DFT results

Boltzmann equation in r2SCAN+U gives Mg₁₁Mn₂O₁₃ [Immm] a mean width of the phonons, as a share of their frequency, in r2SCAN+U at 300 K of 1.1 %.

Boltzmann equation in r2SCAN+U gives Cu₆CrO₈Cl [Fm3̄m] a mean width of the phonons, as a share of their frequency, in r2SCAN+U at 300 K of 1.9 %.

Boltzmann equation in r2SCAN+U gives ordered Ni₂Sn₀.₅Ge₀.₅O₄ [Immm] (temperature: 300) a mean width of the phonons, as a share of their frequency, in r2SCAN+U at 300 K of 2.1 % and a share of the lattice thermal conductivity that is tunnelling between modes at 300 K by the Boltzmann equation in r2SCAN+U of 3.64 %.

Boltzmann equation in r2SCAN+U gives CaVO₂ [R3̄m] a mean width of the phonons, as a share of their frequency, in r2SCAN+U at 300 K of 0.7 %.

Boltzmann equation in r2SCAN+U predicts that Mn₄OF₆ [P4₂/nmc] has a mean width of the phonons, as a share of their frequency, in r2SCAN+U at 300 K of 9.3 %.

Boltzmann equation in r2SCAN+U gives BaMnTeO₆ [P312] a mean width of the phonons, as a share of their frequency, in r2SCAN+U at 300 K of 0.9 %.

Boltzmann equation in r2SCAN+U predicts that Rb₂NiO₂ [I4/mmm] has a mean width of the phonons, as a share of their frequency, in r2SCAN+U at 300 K of 8.5 %.

Boltzmann equation in r2SCAN+U gives spinel CdFe2O4 [Fd-3m] a mean width of the phonons, as a share of their frequency, in r2SCAN+U at 300 K of 2.4 %.